| compound | symmetry | method | ΔH$_f$ [eV per atom] |
|---|---|---|---|
| Zr$_3$Pd$_4$Bi$_2$Sb$_2$ | #121 | DFT (r2SCAN) | -0.71 |
| ZrSiSb2 | Pm | DFT (r2SCAN) | -0.43 |